Computed values

* L12 MnPt3 (space group Pm-3m): optB86b-vdW magnetic moment 1.05 μ_B/atom; vs lab value: saturation moment per atom 1.03 μB (Cu3Au type, 77 K)
* orthorhombic chromium monoboride, (001) surface, 8.7 Å thin film: WC magnetic moment 0.19 μ_B/atom
* Ni3Ga, (111) film, about 8 Å thick, with Ge for the outermost Ga: RPBE magnetic moment 0.18 μ_B/atom
* KMnFeAs2 (space group Cmme, no. 67), (110) surface, 4.9 Å thin film: DFT-LDA magnetic moment 0.85 μ_B/atom
* Fe3Sn (space group P6_3/mmc, no. 194), (0001) surface, 4.3 Å thin film: GGA-PBEsol magnetic moment 1.81 μ_B/atom
* AlB2-type CrB2 (space group P6/mmm): GGA-PBEsol magnetic moment 0.23 μ_B/atom
* HfVTe4 (space group P2/m, no. 10), free-standing 2D crystal, 1 ML: rev-vdW-DF2 magnetic moment 0.24 μ_B/atom
* VSn2S2Se4 (space group C2/m), sheet, 1 layer: GGA-PBEsol magnetic moment 0.12 μ_B/atom